Computed values

| compound | space group | system | method | work function [eV] |
|---|---|---|---|---|
| Sr3CrN3 (11-22) | P63/m | spin-unpolarized | r2SCAN meta-GGA | 2.3 |